DFT results

- clean (100) facet of TiN, ordered monolayer of the amine C18H39N (R-NH2 → RNH2*, R = octadecyl), molecular coverage 3.74 nm⁻², 1 per periodic cell: BEEF-vdW on rev-vdW-DF2 geometries (remark: not checked against measurements) grafting energy per molecule from the vapour onto the ungrafted surface (favourable when negative) -1.65 eV, work function of the bare surface 3.15 eV
- clean Cu(100), ordered monolayer of the thiol C11H24S (R-SH → RS* + ½ H2, R = undecyl), molecular coverage 4.51 nm⁻², 2 per periodic cell: optB88-vdW on rev-vdW-DF2 geometries (remark: not checked against measurements; without the metal adatoms that real thiolates bind) grafting energy per molecule from the vapour onto the ungrafted surface (favourable when negative) -2.57 eV
- bare monoclinic WO3(001), ordered monolayer of the amine C8H19N (R-NH2 → RNH2*, R = octyl), 3.69 molecules per nm², 2 per cell: rev-vdW-DF2 (remark: not checked against measurements) grafting energy per molecule from the vapour onto the ungrafted surface (favourable when negative) -2.11 eV, area-normalised energy of reaction between the uncoated substrate and the vapour (negative when exothermic) -7.8 eV/nm²
- clean Mo(110), ordered monolayer of the amine C6H7N (R-NH2 → RNH2*, R = phenyl), molecular coverage 4.77 nm⁻², 2 per periodic cell: BEEF-vdW on rev-vdW-DF2 geometries (remark: not checked against measurements) grafting energy per molecule from the vapour onto the ungrafted surface (favourable when negative) -0.61 eV, work function of the bare surface 4.80 eV
- bare rutile SnO2(110), ordered monolayer of the thiol C12H26S (R-SH → RS* + H*, R = dodecyl, H* on a surface anion), molecular coverage 2.33 nm⁻², 1 per periodic cell: r2SCAN+rVV10 on rev-vdW-DF2 geometries (remark: not checked against measurements; sensitive to the slab's thickness) grafting energy per molecule from the vapour onto the ungrafted surface (favourable when negative) -3.12 eV
- bare (0001)-oriented α-Al2O3 substrate, ordered monolayer of the alcohol C12H26O (R-OH → RO* + H*, R = dodecyl, H* on a surface anion), molecular coverage 3.41 nm⁻², 2 per periodic cell: rev-vdW-DF2 (remark: not checked against measurements) grafting energy per molecule from the vapour onto the ungrafted surface (favourable when negative) -2.60 eV, area-normalised energy of reaction between the uncoated substrate and the vapour (negative when exothermic) -8.9 eV/nm²
- bare W(110), ordered monolayer of the amine C8H19N (R-NH2 → RNH2*, R = octyl), 4.72 molecules per nm², 1 per cell: rev-vdW-DF2 (remark: not checked against measurements) grafting energy per molecule from the vapour onto the ungrafted surface (favourable when negative) -1.70 eV, area-normalised energy of reaction between the uncoated substrate and the vapour (negative when exothermic) -8.0 eV/nm², work function of the bare surface 5.09 eV
- bare Cu2O(111), ordered monolayer of the carboxylic acid C13H23F3O2 (R-COOH → RCOO* + H*, R = 12,12,12-trifluorododecyl, H* on a surface anion), 3.23 molecules per nm², 1 per cell: rev-vdW-DF2 (remark: not checked against measurements; a non-stoichiometric surface may be more stable; protons moved, so the layer isn't quite the equation's product; includes a rearrangement of the surface) grafting energy per molecule from the vapour onto the ungrafted surface (favourable when negative) -2.47 eV, area-normalised energy of reaction between the uncoated substrate and the vapour (negative when exothermic) -8.0 eV/nm²
- clean Ru(0001), ordered monolayer of the thiol C6H6S (R-SH → RS* + ½ H2, R = phenyl), molecular coverage 3.17 nm⁻², 1 per periodic cell: r2SCAN+rVV10 on rev-vdW-DF2 geometries (remark: not checked against measurements) grafting energy per molecule from the vapour onto the ungrafted surface (favourable when negative) -2.98 eV, work function of the bare surface 5.17 eV
- clean monoclinic HfO2(-111), ordered monolayer of the thiol C6H5F9S (R-SH → RS* + H*, R = 1H,1H,2H,2H-perfluorohexyl, H* on a surface anion), molecular coverage 3.44 nm⁻², 3 per periodic cell: r2SCAN+rVV10 on rev-vdW-DF2 geometries (remark: not checked against measurements; protons moved, so the layer isn't quite the equation's product) grafting energy per molecule from the vapour onto the ungrafted surface (favourable when negative) -2.01 eV
- H/Si(100)-(2×1) (1 H on each dimer atom), ordered monolayer of the alkene C8H8 (Si-H* + R-CH=CH2 → Si-CH2CH2R*, R = phenyl), molecular coverage 3.38 nm⁻², 2 per periodic cell: r2SCAN+rVV10 on rev-vdW-DF2 geometries (remark: not checked against measurements) grafting energy per molecule from the vapour onto the ungrafted surface (favourable when negative) -1.67 eV
- clean (101) facet of anatase-phase TiO2, ordered monolayer of the sulfonic acid C4H10O3S (R-SO3H → RSO3* + H*, R = butyl, H* on a surface anion), molecular coverage 5.17 nm⁻², 2 per periodic cell: rev-vdW-DF2 (remark: not checked against measurements) grafting energy per molecule from the vapour onto the ungrafted surface (favourable when negative) -1.68 eV, area-normalised energy of reaction between the uncoated substrate and the vapour (negative when exothermic) -8.7 eV/nm²
- SiO2(101) (α-cristobalite, 4.9 single Si-OH/nm²), ordered monolayer of the silanetriol C12H28O3Si (O-H* + R-Si(OH)3 → O-Si(OH)2R* + H2O, R = dodecyl), molecular coverage 4.9 nm⁻², 2 per periodic cell: rev-vdW-DF2 (remark: not checked against measurements; the silanes aren't cross-linked) grafting energy per molecule from the vapour onto the ungrafted surface (favourable when negative) -1.57 eV, area-normalised energy of reaction between the uncoated substrate and the vapour (negative when exothermic) -7.7 eV/nm²